With r²SCAN+rVV10, we obtain for trigonal GeSc$_4$STe$_6$ [P$\bar{3}$m1, No. 164] a heat of formation of -1.2 eV per atom.
With DFT (PBEsol), we obtain for tetragonal Sr$_2$PdH$_4$ [I4/mmm, No. 139] (in the unit cell of Ca$_2$PdH$_4$) an elastic stiffness constant C$_{33}$ of 121.0 GPa, an elastic stiffness constant C$_{44}$ of 34.66 GPa, a Poisson's ratio (Hill) of 0.314, a longitudinal wave velocity of the polycrystalline aggregate of 4.871 km/s, a polycrystalline transverse sound velocity of 2.537 km/s and a Θ$_D$ (elastic) of 370.0 K.
With DFT (r2SCAN), we obtain for orthorhombic ordered Cd$_{0.25}$Hg$_{0.75}$S$_{0.25}$Te$_{0.75}$ [Amm2, No. 38] (biaxial ε$_∥$ = +1%, (001) plane) an atomic volume of 33 Å³ per atom.
With MS1, we obtain for hexagonal AuCu$_2$Sn$_3$ [P6$_3$/mmc, No. 194] (remark: doubtful: it includes the strain energy of another functional's geometry) a heat of formation of -0.2 eV per atom.